Calculated properties

r²SCAN+rVV10 predicts that AgRbSe3Th (space group Cmcm, orthorhombic) (300 K) has a median v_g (heat carriers, highest-κ direction) of 1.3 km s⁻¹ and a τ_median of heat carriers along the axis of largest κ of 13 ps.
r²SCAN+rVV10 predicts that AsPSr2Zn (space group Cmc21, orthorhombic) (300 K) has a median heat-carrier speed in the least thermally conductive direction of 1.7 km s⁻¹ and a median heat-carrier lifetime in the least thermally conductive direction of 3.9 ps.
r²SCAN predicts that yttrium fluorosulfide (space group Pnma, orthorhombic) (300 K) has a median heat-carrier speed in the least thermally conductive direction of 2.0 km s⁻¹ and a median heat-carrier lifetime in the least thermally conductive direction of 12 ps.
r²SCAN+rVV10 gives S3V (space group P21/m, monoclinic) (600 K) a median v_g (heat carriers, highest-κ direction) of 2.9 km s⁻¹ and a τ_median of heat carriers along the axis of largest κ of 3.7 ps.
r²SCAN+rVV10 predicts that ordered W0.25Mo0.75Se2 (space group P-6m2, hexagonal) (600 K) has a median v_g (heat carriers, highest-κ direction) of 2.4 km s⁻¹ and a τ_median of heat carriers along the axis of largest κ of 18 ps.
r²SCAN+U gives MnO4Sb (space group Cmmm, orthorhombic) (600 K) a median v_g (heat carriers, highest-κ direction) of 4.3 km s⁻¹ and a τ_median of heat carriers along the axis of largest κ of 3.6 ps.
r²SCAN gives Ag2GeTeO6 (space group P-31c) (at 300 K) a median heat-carrier speed in the least thermally conductive direction of 2.6 km s⁻¹ and a median heat-carrier lifetime in the least thermally conductive direction of 4.2 ps.
r²SCAN+rVV10 predicts that CrO6Pd2 (space group P-1, triclinic) (300 K) has a median v_g (heat carriers, highest-κ direction) of 3.9 km s⁻¹ and a τ_median of heat carriers along the axis of largest κ of 8.4 ps.
r²SCAN gives S5Sr2ZnZr (space group Cmc21, orthorhombic) (300 K) a median heat-carrier speed in the least thermally conductive direction of 2.1 km s⁻¹ and a median heat-carrier lifetime in the least thermally conductive direction of 16 ps.
r²SCAN gives Cr5KS8 (space group C2/m, monoclinic) (300 K) a median heat-carrier speed in the least thermally conductive direction of 1.9 km s⁻¹ and a median heat-carrier lifetime in the least thermally conductive direction of 9.8 ps.
r²SCAN+U+rVV10 gives vanadyl hydroxide (space group C2/c, monoclinic) (600 K) a median v_g (heat carriers, highest-κ direction) of 3.5 km s⁻¹ and a τ_median of heat carriers along the axis of largest κ of 3.9 ps.
r²SCAN+rVV10 gives α-tin selenide (space group Pnma, orthorhombic) (300 K) a median heat-carrier speed in the least thermally conductive direction of 1.1 km s⁻¹ and a median heat-carrier lifetime in the least thermally conductive direction of 14 ps.